Simulation summary

r2SCAN+rVV10 gives the reaction ZnEt* → Zn* + Et* (further dissociation; following ZnEt2 → ZnEt* + Et*; the grafted Zn is bonded to three Ru of the surface) on adsorbate-free Ru(0001) (1.01 nm² surface cell) an E_ZPE(TS) − E_ZPE(initial state) of -0.04 eV and a zero-point energy correction to the reaction energy of -0.05 eV.
r2SCAN+rVV10 gives the reaction SiH3Cl(g) → SiH2Cl* + H* (dissociative adsorption) at two neighbouring rebonded atoms at a step's foot (bare Si and bare Si) on clean Si(001)-2×1 with rebonded SB steps (4.73 nm² cell) (remark: the steps were kept buckled, though a level form with spins is lower in some methods) a difference in zero-point energy between the transition state and the adsorbed state of -0.02 eV, a ZPE contribution to the saddle-point energy relative to the separated reactants of -0.02 eV and a ZPE contribution to the adsorption energy of the precursor state before reaction of 0.00 eV.
r2SCAN+rVV10 gives the reaction SiH2* → SiH* + H* (decomposition of an adsorbed fragment; the group's H moves to a surface Si atom that is bonded to its site) bridging neighbouring atoms of two dimers in one row (Si and Si) on otherwise bare Si(001)-2×1 with one C atom in the nearest like top site that isn't bonded to the site (2.36 nm² surface cell) an E_ZPE(TS) − E_ZPE(initial state) of -0.08 eV.
r2SCAN+rVV10 predicts that the reaction N-H* + ZrCl4 → N-ZrCl3* + HCl (first ligand exchange) on SiO2(101) (α-cristobalite, 4.9 NH2/nm²) (1.63 nm² supercell) (remark: the surface is metastable, as it has a lower form) has a ZPE(TS) − ZPE(adsorbed reactants) of -0.15 eV, a ΔE_ZPE of the TS, referenced to infinitely separated reactants of -0.13 eV, a zero-point vibrational energy (ZPVE) correction to the adsorption energy prior to reaction of 0.02 eV and a ZPE correction to the reaction energy from separated reactants to separated products of -0.15 eV.
r2SCAN+rVV10 predicts that the etch step *Al + *OH + HF(g) + H2O(g) → *Al-F + H2O(g) + H2O(g) (HF turning OH into H2O, with H2O as the proton's relay) on AlN(0001), with OH on three in four of the top Al atoms and H2O on the rest (1.00 nm² cell) (remark: other bonds change too; the polar slab has an unscreened field; the surface is metastable, as it has a lower form) has a zero-point correction to the activation barrier (from an intermediate) of 0.00 eV, a vibrational zero-point correction to the saddle-point energy relative to the infinitely separated reactants of 0.23 eV and a ZPE correction to the reaction energy (separated reactants → separated products) of 0.00 eV.
r2SCAN+rVV10 predicts that the reaction CH3* + H* → CH4(g) (recombinative desorption) at the two atoms of one dimer (Ge-CH3 and Ge-H) on otherwise clean Si(001)-(2×1) surface (2.36 nm² surface cell) (remark: other bonds change too; the surface rearranged as it relaxed) has an E_ZPE(TS) − E_ZPE(initial state) of -0.09 eV and a ZPE correction to the reaction energy, with separated products as the final state of 0.01 eV.
r2SCAN+rVV10 predicts that the reaction CH3* + H* → CH4(g) (recombinative desorption) at two neighbouring top atoms (Ga-CH3 and Ga-H) on (0001) surface of GaN with hydrogen coverage outside the reaction site and a single magnesium atom in the nearest like top-layer position not bonded to that site (fractional H surface coverage 0.75, slab supercell with 1.05 nm² surface area per side) (remark: other bonds change too; the surface rearranged as it relaxed) has an E_ZPE(TS) − E_ZPE(initial state) of -0.14 eV and a ZPE correction to the reaction energy, with separated products as the final state of 0.04 eV.
r2SCAN+rVV10 gives the reaction O-H* + O-Hf(OH)3* → (O)2Hf(OH)2* + H2O (condensation; following O-H* + HfCl4 → O-HfCl3* + HCl and then O-HfCl3* + H2O → O-HfCl2(OH)* + HCl and then O-HfCl2(OH)* + H2O → O-HfCl(OH)2* + HCl and then O-HfCl(OH)2* + H2O → O-Hf(OH)3* + HCl; the grafted Hf is bonded to one O and two OH of the surface) on hydroxylated α-Al2O3(0001), with 15.3 bridging OH per nm² (1.37 nm² cell) an E_ZPE(TS) − E_ZPE(initial state) of -0.11 eV and a ZPE correction to the reaction energy, with separated products as the final state of -0.10 eV.
r2SCAN+rVV10 gives the reaction Si2H6(g) → SiH3* + SiH3* (dissociative adsorption; SiH3 goes to the Ge atom and SiH3 to the Sn atom) at the two atoms of one dimer (bare Ge and bare Sn) on otherwise H-terminated Ge(001)-(2×1) (2.56 nm² surface cell) a difference in zero-point energy between the transition state and the adsorbed state of 0.02 eV, a ZPE contribution to the saddle-point energy relative to the separated reactants of 0.04 eV, a ZPE contribution to the adsorption energy of the precursor state before reaction of 0.02 eV and a change in zero-point energy from the separated reactants to the product of 0.03 eV.
r2SCAN+rVV10 gives the reaction SiH3CH3(g) → SiH2CH3* + H* (dissociative adsorption) at the two atoms of one dimer (bare Si and bare Si) on bare Si(001)-2×1 surface with one As atom occupying the closest equivalent top-layer position that has no bond to the site (2.36 nm² surface cell) a difference in zero-point energy between the transition state and the adsorbed state of -0.02 eV, a ZPE contribution to the saddle-point energy relative to the separated reactants of 0.01 eV, a ZPE contribution to the adsorption energy of the precursor state before reaction of 0.03 eV and a change in zero-point energy from the separated reactants to the product of 0.05 eV.
r2SCAN+rVV10 gives the etch step (*N)2(*NH)SiF + H2(g) → (*N)2SiHF···*NH2 (H2 adding across the Si-N back bond (to *NH)) on β-phase Si3N4(0001) with mixed surface termination, 6.0 NH2 plus 6.0 NH per nm² (1.50 nm² surface cell) a ZPVE correction to the activation barrier from the adsorbed state of 0.04 eV, a change in zero-point energy from the separated reactants to the transition state of 0.10 eV, a zero-point energy contribution to the adsorption energy prior to reaction of 0.06 eV and a ΔE_ZPE for the reaction, from isolated reactants to product of 0.27 eV.
r2SCAN+rVV10 predicts that the reaction O-Sn(iPr)(NMe2)2* + H2O → O-Sn(iPr)(NMe2)(OH)* + HNMe2 (co-reactant's ligand exchange; following O-H* + Sn(iPr)(NMe2)3 → O-Sn(iPr)(NMe2)2* + HNMe2; the grafted Sn is bonded to two O of the surface) on amorphous InGaZnO4 with 6.9 OH groups per square nanometer (1.16 nm² surface cell) (remark: one patch of a glass that a learned potential made) has a difference in zero-point energy between the transition state and the adsorbed state of -0.12 eV, a ZPE contribution to the saddle-point energy relative to the separated reactants of 0.01 eV, a ZPE contribution to the adsorption energy of the precursor state before reaction of 0.13 eV and a ZPE correction to the reaction energy, separated reactants → separated products of 0.08 eV.